crystal; system; theory; remark; result
N diffusion along the Σ13 (510)[001] symmetric tilt grain boundary in bcc Mo; -; PBEsol; the same calculation in r2SCAN missed its lab check; segregation energy relative to the most stable site in bulk Mo (negative = favourable) -1.93 eV
aqueous cleavage of the Si-P bond of SiH2(OH)-PH2 (a cluster model of phosphorus-doped silicon) by F⁻ with NH4⁺; 3 additional explicit water molecules, 1 M preassociated etchant, associative pathway; ωB97M-V/SMD//B3LYP-D4; "this method missed its lab check; the change with temperature is unreliable"; "ΔG‡ at 80 °C (maximum rise in G from the reactants or any prior minimum) 52.2 kJ/mol; decadic logarithm of the Eyring–Polanyi rate per bond in s⁻¹ at 80 °C with the pre-formed etchant complex at 1 mol dm⁻³ 5.1"
cubic ZnS (F-43m) containing 4.0×10²⁰ cm⁻³ substitutional Br on S sites (1.56% site fraction); periodic arrangement of neutral dopant atoms, cell size and shape as in the undoped r2SCAN bulk; r2SCAN; not checked against measurements; "mean stress-free linear lattice strain 0.286 %; ratio of linear lattice strain to dopant concentration, ε/N 7.17 Å3; calculated band gap change due to dopant-induced lattice strain alone -0.040 eV"
amorphous InGaZnO4 of low density (4.75 g/cm³); "Ga atom (neighbours O at 1.84, 1.87 and 1.88 Å; H at 1.61 Å; nearest metal Zn at 3.18 Å; 1.61 Å from the defect) at an O vacancy holding two H (charge 0; as two H on metals; the missing O was bonded to 2 In, 1 Ga and 1 Zn; nearest metals In at 2.0 Å, Ga at 2.3 Å, Zn at 2.6 Å, In at 2.6 Å and Zn at 3.5 Å)"; r2SCAN ΔSCF; "not checked against measurements; a learned potential made the glass; includes a lasting rearrangement of the glass"; Ga 2p core-level binding energy shift relative to the Ga average in the defect-free film 0.18 eV
the reactant complex of the gas-phase protolysis ScCp2Cl + N2H4 → Sc(NH2NH)Cp2 + HCl; singlet; ωB97X-D3(BJ); -; "hydrogen–chlorine distance for the bond that the reaction forms 2.48 Å; H-Cl Mayer bond order (bond formed by the reaction) 0.06"
bare Ge(100), with buckled dimers (p(2×2)); band of the Mo-O stretch of O bonded to Mo (one mode per cell) at the reacting site before the step MoO2Cl* → MoO2* + Cl* (earlier: MoO2Cl2 dissociates at its bond to Cl), 1.3 nm² cell; r2SCAN+rVV10; -; band position (harmonic approximation) 983 cm-1
amorphous In-Ga oxide (In:Ga = 1:2); "O atom (of a hydroxyl; neighbours Ga at 1.96 Å (which has 4 O), Ga at 2.23 Å (5 O), In at 2.38 Å (6 O); H at 0.970 Å; 0.97 Å from the defect) at an O vacancy holding two H (charge +2; as one H on metal and a hydroxyl; the missing O was bonded to 3 Ga; nearest metals Ga at 1.8 Å, Ga at 2.3 Å, Ga at 2.7 Å, Ga at 3.0 Å and Ga at 3.0 Å)"; LAK on r2SCAN geometries; "such values missed their lab check; a learned potential made the glass; the sign means little, as η is near 1"; "¹⁷O quadrupole coupling C_Q (eQV_zz/h) -6.64 MHz; asymmetry parameter η of the electric field gradient tensor 0.82"
amorphous In-Ga oxide (In:Ga = 2:1); O atom (bonded to 3 In and 1 Ga at 1.89 to 2.40 Å), defect-free, quenched sample 8; HSE06 on r2SCAN geometries; "such values missed their lab check; a learned potential made the glass"; ¹⁷O quadrupole coupling C_Q (eQV_zz/h) 1.69 MHz